Within DFT (r2SCAN), the (101) surface plane of tetragonal MgY₃Ir₂ (P4/mmm, no. 123) (9.9 Å thick) is found to have a workfunction of 3.5 eV.
Within hybrid DFT (HSE06), a 2D sheet of trigonal GaAl₃N₃Sb (P3m1, no. 156) (2L) (remark: doubtful) is found to have a density of states within about 0.2 eV of the Fermi energy of 0.114 states/eV per atom.
A P-for-Se substitution (P_Se) in tetragonal AuGaSe₂ (P4₂/m, no. 84) (site fraction 1/16) was studied in DFT (r2SCAN), where its ΔE_sub equals 1.7 eV.
Within r2SCAN+rVV10, a neutral Co vacancy defect (v_Co) in orthorhombic LuCoH₃ (Cmcm, no. 63) (30-atom supercell, referenced to the pure elements) is found to have a ΔEf of 0.8 eV.
orthorhombic Ti₃Cr₂N₅ (Immm, no. 71) was studied in PET-OMat-S (machine-learned potential) (remark: without LO-TO splitting), where its ω_max(Γ) equals 582 cm^-1.
The (100) surface plane of orthorhombic Ta₄Ga₂N (Pbam, no. 55) (10.8 Å thick) was studied in HSE12s (remark: doubtful: it includes the strain energy of another functional's geometry), where its specific surface energy equals 2.9 J/m².
The (001) surface of Rb2CdO2 (Pbcn) (9.4 Å film) was studied in PBEsol+D3, where its calculated band-gap energy equals 1.3 eV.
triclinic Sb₂SnSe₅ (P1, no. 1) was studied in HSE06+D3, where its calculated band-gap energy equals 2.3 eV.
tetragonal Ba₂IrBiN (P4/mmm, no. 123) was studied in DFT (r2SCAN), where its density of states within about 0.4 eV of the Fermi energy equals 0.331 states/eV per atom.
Within DFT-PBEsol, orthorhombic BaSrRu₂O₆ (Imm2, no. 44) is found to have a net spin moment of 0.3 μ_B/atom.
Within DFT-PBEsol, a neutral Y vacancy defect (v_Y) in cubic Cs₂LiYI₆ (Fm3̄m, no. 225) (40-atom host supercell) (remark: doubtful: the moment doesn't fit the electron count, so bands are partly filled on this k-mesh) is found to have a calculated largest spacing between adjacent energy levels near the Fermi level of 2.833 eV and a calculated highest occupied to lowest unoccupied eigenvalue gap of 0.000 eV.
The (100) surface plane of tetragonal Sc₅Al₃ (I4/mmm, no. 139) (6.5 Å thick) was studied in hybrid DFT (HSE06), where its workfunction equals 3.3 eV.
Ba2MgBi2 (Ibam) was studied in DFT-PBEsol, where its cell volume per atom equals 38 Å^3/atom.
The (101̄0) surface plane of trigonal HfTaN₂ (P3̄m1, no. 164) (10.3 Å thick) was studied in DFT-PBEsol, where its density of states within about 0.2 eV of the Fermi energy equals 0.122 states/eV per atom.
A Cr-for-Nb substitution (Cr_Nb) in tetragonal potassium niobate (P4mm, no. 99) (16.7% Cr substitution) was studied in hybrid DFT (HSE06), where its calculated largest spacing between adjacent energy levels near the Fermi level equals 2.126 eV, its calculated highest occupied to lowest unoccupied eigenvalue gap equals 2.126 eV, its total spin magnetic moment of the cell equals 1 Bohr magnetons and its largest on-site spin moment equals 1.073 Bohr magnetons.
Within DFT (r2SCAN), the (110) surface plane of orthorhombic YMn₄Si₂ (Cmmm, no. 65) (14.7 Å thick) is found to have a density of states within about 0.2 eV of the Fermi energy of 0.761 states/eV per atom.
Within DFT (r2SCAN), the (100) surface plane of tetragonal CoPt₂Ni (I4/mmm, no. 139) (5.7 Å thick) is found to have a net spin moment of 1.0 μ_B/atom.
A neutral N interstitial in V2Mo7 (P-3m1) (36-atom cell, Mo-rich) was studied in DFT-PBEsol (remark: doubtful), where its ΔEf equals -0.5 eV.
Within DFT (r2SCAN), NiAu4Sn10 (R-3m) is found to have a lattice parameter along the a axis of 4.569 Å, a lattice constant c of 60.32 Å, a ρ of 9.291 g/cc, a mean nearest-neighbor separation of 2.814 Å and a minimum distance between any two atoms of 2.659 Å.
Within MACE-MPA-0 (machine-learned potential), the (010) surface plane of monoclinic cadmium stannate (C2/m, no. 12) (8.2 Å thick) is found to have a specific surface energy of 0.9 J/m².
Sc4InC2S (P-6m2) was studied in hybrid DFT (HSE06), where its calculated band-gap energy equals 0.0 eV.
Within MACE-MPA-0 (machine-learned potential), tetragonal Au₄InSnSb₂ (I4/mmm, no. 139) is found to have an elastic stiffness constant C44 of 2.75 GPa and a Poisson's ratio from the Hill-averaged bulk and shear moduli of 0.412.
Within DFT (r2SCAN), the (110) surface plane of tetragonal ScZrRuIn (P4mm, no. 99) (6.8 Å thick) is found to have a workfunction of 4.1 eV.
Within DFT (r2SCAN), a neutral Rh vacancy in CaRh2GaGe (I4mm) (25-atom cell) is found to have a density of states within about 0.4 eV of the Fermi energy of 0.452 states/eV per atom.